Relaxed structures from a DFT study of Bi on Ge's site next to C on Ge's site in Ge (Fd-3m); at the measured lattice

They can include metastable forms, forms that only their symmetry keeps from distorting, and reference structures, such as a clean host or a free molecule. Many lattices were held, and may come from another functional. Learned potentials proposed many of the starting structures, and made any amorphous part.

A supercell with the defect (1 Bi, 1 C and 62 Ge atoms, charge +1), relaxed in r2SCAN:
64
Lattice="-11.3141 0.0001 0 -0.0001 11.3155 0 0 0 -11.3156" pbc="T T T"
Ge -4.893 0.623 -10.613
Ge -2.13 3.54 -10.6
Ge -7.76 3.555 -10.597
Ge -10.692 6.422 -10.613
Ge -4.926 6.389 -10.577
Ge -7.775 9.186 -10.6
Ge -10.517 0.797 -10.49
C -2.265 9.05 -10.464
Ge -0.932 7.918 -9.333
Ge -3.397 10.384 -9.333
Ge -6.33 2.082 -9.198
Ge -0.725 2.148 -9.155
Ge -3.555 4.934 -9.174
Ge -9.233 4.984 -9.198
Ge -6.381 7.76 -9.174
Ge -9.167 10.59 -9.155
Ge -2.118 0.623 -7.837
Ge -7.764 0.704 -7.77
Ge -4.963 3.513 -7.767
Ge -10.61 3.551 -7.77
Ge -7.802 6.352 -7.767
Ge -2.153 6.389 -7.803
Ge -10.691 9.198 -7.837
Ge -4.926 9.162 -7.803
Ge -9.185 2.13 -6.374
Ge -3.532 2.082 -6.398
Ge -6.374 4.941 -6.356
Ge -0.708 4.98 -6.396
Ge -9.232 7.784 -6.398
Ge -6.334 10.608 -6.396
Ge -0.71 10.606 -6.359
Ge -3.555 7.76 -6.348
Ge -10.604 0.71 -4.969
Ge -4.961 0.704 -4.967
Ge -2.133 3.555 -4.969
Ge -10.61 6.354 -4.967
Ge -7.76 9.182 -4.969
Ge -2.13 9.186 -4.954
Ge -7.785 3.53 -4.945
Ge -4.963 6.352 -4.927
Ge -0.677 2.146 -3.559
Ge -0.725 7.74 -3.563
Ge -9.169 10.639 -3.56
Ge -3.575 10.591 -3.563
Ge -6.355 2.13 -3.544
Ge -9.184 4.96 -3.544
Ge -3.531 4.985 -3.496
Ge -6.33 7.784 -3.496
Ge -2.241 0.799 -2.213
Ge -10.515 9.074 -2.214
Ge -7.76 0.71 -2.125
Ge -10.604 3.555 -2.125
Ge -4.96 3.551 -2.119
Ge -7.763 6.355 -2.119
Ge -2.117 6.423 -2.038
Ge -4.892 9.199 -2.038
Ge -9.169 2.145 -0.737
Ge -3.575 2.148 -0.689
Ge -0.71 4.945 -0.705
Ge -6.333 4.981 -0.706
Ge -9.166 7.74 -0.689
Ge -6.37 10.606 -0.705
Ge -3.396 7.919 -0.482
Bi -0.876 10.44 -0.54

A supercell with the defect (1 Bi, 1 C and 62 Ge atoms, charge +1), relaxed in HSE06:
64
Lattice="-11.3141 0.0001 0 -0.0001 11.3155 0 0 0 -11.3156" pbc="T T T"
Ge -4.891 0.622 -10.611
Ge -7.765 3.55 -10.596
Ge -2.127 3.54 -10.603
Ge -10.692 6.424 -10.611
Ge -4.924 6.391 -10.582
Ge -7.775 9.189 -10.603
Ge -10.525 0.789 -10.488
C -2.257 9.058 -10.472
Ge -0.934 7.926 -9.341
Ge -3.389 10.381 -9.341
Ge -6.33 2.081 -9.197
Ge -0.726 2.147 -9.156
Ge -3.549 4.938 -9.18
Ge -9.233 4.985 -9.197
Ge -6.376 7.766 -9.18
Ge -9.167 10.589 -9.156
Ge -2.12 0.622 -7.839
Ge -7.767 0.704 -7.768
Ge -10.61 3.548 -7.769
Ge -4.958 3.516 -7.772
Ge -7.798 6.357 -7.772
Ge -2.148 6.39 -7.805
Ge -10.692 9.196 -7.839
Ge -4.925 9.167 -7.805
Ge -9.185 2.129 -6.37
Ge -3.533 2.082 -6.399
Ge -6.368 4.947 -6.361
Ge -0.708 4.978 -6.393
Ge -9.233 7.782 -6.399
Ge -3.549 7.766 -6.352
Ge -6.337 10.607 -6.393
Ge -0.708 10.608 -6.362
Ge -10.606 0.708 -4.966
Ge -4.962 0.704 -4.964
Ge -2.134 3.55 -4.964
Ge -10.61 6.353 -4.964
Ge -7.765 9.181 -4.964
Ge -2.126 9.189 -4.954
Ge -7.781 3.534 -4.948
Ge -4.958 6.357 -4.931
Ge -0.679 2.139 -3.553
Ge -0.726 7.741 -3.562
Ge -9.175 10.636 -3.553
Ge -3.574 10.59 -3.562
Ge -6.359 2.129 -3.543
Ge -9.185 4.956 -3.543
Ge -3.533 4.985 -3.495
Ge -6.33 7.783 -3.495
Ge -2.242 0.79 -2.205
Ge -10.524 9.073 -2.205
Ge -7.764 0.708 -2.123
Ge -4.961 3.549 -2.119
Ge -10.606 3.551 -2.123
Ge -7.766 6.353 -2.119
Ge -2.119 6.425 -2.037
Ge -4.89 9.196 -2.037
Ge -9.176 2.139 -0.734
Ge -3.574 2.148 -0.688
Ge -0.708 4.948 -0.707
Ge -6.336 4.978 -0.706
Ge -9.167 7.741 -0.688
Ge -6.367 10.608 -0.707
Ge -3.388 7.927 -0.48
Bi -0.881 10.434 -0.535

A supercell with the defect (1 Bi, 1 C and 62 Ge atoms, charge +1), relaxed in PBEsol:
64
Lattice="-11.3141 0.0001 0 -0.0001 11.3155 0 0 0 -11.3156" pbc="T T T"
Ge -4.888 0.62 -10.611
Ge -2.126 3.541 -10.604
Ge -7.764 3.55 -10.595
Ge -10.695 6.427 -10.611
Ge -4.927 6.388 -10.584
Ge -7.774 9.189 -10.604
Ge -10.523 0.792 -10.487
C -2.269 9.046 -10.46
Ge -0.938 7.925 -9.339
Ge -3.39 10.377 -9.339
Ge -6.327 2.08 -9.198
Ge -0.727 2.148 -9.155
Ge -3.549 4.939 -9.18
Ge -9.235 4.987 -9.198
Ge -6.376 7.766 -9.18
Ge -9.167 10.589 -9.155
Ge -2.12 0.62 -7.841
Ge -7.768 0.705 -7.77
Ge -10.609 3.547 -7.77
Ge -4.958 3.516 -7.772
Ge -7.799 6.357 -7.772
Ge -2.147 6.388 -7.802
Ge -10.694 9.195 -7.841
Ge -4.927 9.169 -7.802
Ge -9.184 2.13 -6.371
Ge -3.532 2.081 -6.4
Ge -6.368 4.947 -6.362
Ge -0.706 4.976 -6.393
Ge -9.233 7.783 -6.4
Ge -3.549 7.766 -6.352
Ge -6.339 10.61 -6.393
Ge -0.707 10.609 -6.362
Ge -10.605 0.71 -4.967
Ge -4.962 0.705 -4.964
Ge -2.135 3.55 -4.964
Ge -10.609 6.353 -4.964
Ge -7.764 9.181 -4.964
Ge -2.126 9.189 -4.955
Ge -7.78 3.534 -4.949
Ge -4.958 6.357 -4.93
Ge -0.677 2.141 -3.554
Ge -0.726 7.739 -3.564
Ge -9.174 10.639 -3.554
Ge -3.576 10.589 -3.564
Ge -6.358 2.13 -3.545
Ge -9.184 4.957 -3.545
Ge -3.532 4.987 -3.494
Ge -6.327 7.783 -3.494
Ge -2.245 0.794 -2.209
Ge -10.52 9.07 -2.209
Ge -7.762 0.71 -2.124
Ge -4.96 3.548 -2.12
Ge -10.604 3.552 -2.124
Ge -7.767 6.355 -2.12
Ge -2.119 6.428 -2.034
Ge -4.887 9.196 -2.034
Ge -9.175 2.14 -0.735
Ge -3.575 2.149 -0.687
Ge -0.707 4.948 -0.708
Ge -6.337 4.978 -0.708
Ge -9.166 7.74 -0.687
Ge -6.367 10.609 -0.708
Ge -3.389 7.926 -0.475
Bi -0.887 10.428 -0.531

A supercell with the defect (1 Bi, 1 C and 62 Ge atoms, charge +1), relaxed in RPBE:
64
Lattice="-11.3141 0.0001 0 -0.0001 11.3155 0 0 0 -11.3156" pbc="T T T"
Ge -4.888 0.619 -10.607
Ge -7.765 3.55 -10.595
Ge -2.125 3.541 -10.605
Ge -10.695 6.427 -10.607
Ge -4.928 6.387 -10.585
Ge -7.774 9.19 -10.605
Ge -10.522 0.793 -10.49
C -2.266 9.049 -10.463
Ge -0.936 7.923 -9.337
Ge -3.393 10.379 -9.337
Ge -6.328 2.079 -9.199
Ge -0.729 2.146 -9.155
Ge -3.549 4.938 -9.18
Ge -9.235 4.987 -9.199
Ge -6.377 7.766 -9.18
Ge -9.168 10.587 -9.155
Ge -2.123 0.62 -7.841
Ge -7.767 0.705 -7.77
Ge -10.609 3.547 -7.771
Ge -4.958 3.515 -7.772
Ge -7.799 6.357 -7.772
Ge -2.146 6.387 -7.802
Ge -10.694 9.192 -7.841
Ge -4.928 9.17 -7.802
Ge -9.184 2.131 -6.372
Ge -3.53 2.08 -6.4
Ge -6.367 4.948 -6.362
Ge -0.707 4.975 -6.392
Ge -9.234 7.785 -6.4
Ge -3.549 7.766 -6.351
Ge -6.339 10.609 -6.392
Ge -0.707 10.608 -6.363
Ge -10.604 0.71 -4.968
Ge -4.961 0.705 -4.964
Ge -2.135 3.55 -4.964
Ge -10.609 6.354 -4.964
Ge -7.765 9.18 -4.964
Ge -2.125 9.19 -4.955
Ge -7.78 3.535 -4.95
Ge -4.958 6.357 -4.93
Ge -0.676 2.141 -3.555
Ge -0.728 7.739 -3.563
Ge -9.174 10.639 -3.555
Ge -3.576 10.588 -3.563
Ge -6.357 2.131 -3.545
Ge -9.184 4.957 -3.545
Ge -3.53 4.987 -3.493
Ge -6.328 7.785 -3.493
Ge -2.242 0.795 -2.21
Ge -10.519 9.073 -2.21
Ge -7.761 0.71 -2.124
Ge -4.96 3.548 -2.12
Ge -10.604 3.554 -2.124
Ge -7.767 6.355 -2.12
Ge -2.122 6.428 -2.034
Ge -4.887 9.193 -2.034
Ge -9.174 2.14 -0.736
Ge -3.575 2.147 -0.685
Ge -0.707 4.949 -0.707
Ge -6.338 4.977 -0.707
Ge -9.167 7.74 -0.685
Ge -6.366 10.608 -0.707
Ge -3.391 7.924 -0.477
Bi -0.883 10.432 -0.535
